First-principles data

a-SiO2 functionalized with OH at 4.1 groups/nm², O atom (in C2H8NOSi; bonded to H and Si; accepting an H bond from O, donating an H bond to O) of the adsorbed product of the step O-SiH(NMe2)2* + H2O → O-SiH(NMe2)(OH)* + HNMe2 (earlier: SiH(NMe2)3 binds at O-H and loses NMe2 as HNMe2), surface concentration Γ = 0.69 nm⁻² by r²SCAN ΔSCF on r²SCAN+rVV10 geometries (remark: its lab check passed, but had no case like this; one small patch, and a learned potential made the glass; the surface is metastable, as it has a lower form; the product may have lower forms) -> O 1s binding energy (referenced to the vacuum level of the adsorbate-free surface, calibrated to one measured line) 538.06 eV, O 1s BE shift from the substrate signal -0.14 eV, O 1s initial-state shift vs. the substrate line -0.43 eV, final-state contribution to the O 1s core-level shift relative to the substrate peak 0.29 eV
hydroxyl-terminated α-Al2O3(0001) at a bridging OH coverage of 15.3 nm⁻², surface O atom (bonded to H and 2 Al, and to Hf of the adsorbate; 0.1 Å above the adsorbate-free surface's top heavy atom) beside the adsorbed product of the step O-H* + O-HfCl3* → (O)2HfCl2* + HCl (earlier: HfCl4 binds at O-H and loses Cl as HCl), surface concentration Γ = 0.73 nm⁻² by HSE06 ΔSCF on r²SCAN+rVV10 geometries (remark: its lab check passed, but had no case like this; the product may have lower forms) -> O 1s binding energy (referenced to the vacuum level of the adsorbate-free surface, calibrated to one measured line) 536.26 eV, O 1s BE shift from the substrate signal 2.11 eV
(-111)-oriented monoclinic HfO2 after surface hydroxylation (2.3 × 10¹⁴ terminal and 2.3 × 10¹⁴ bridging OH groups/cm²), surface O atom (bonded to 2 Hf, and to Ru of the adsorbate; 0.7 Å below the adsorbate-free surface's top heavy atom) beside the adsorbed product of the step O-H* + Ru(EtCp)2 → O-Ru(EtCp)* + EtCpH, surface concentration Γ = 0.76 nm⁻² by HSE06 ΔSCF on r²SCAN+rVV10 geometries (remark: its lab check passed, but had no case like this; the product may have lower forms) -> O 1s binding energy (referenced to the vacuum level of the adsorbate-free surface, calibrated to one measured line) 534.76 eV, O 1s BE shift from the substrate signal -0.44 eV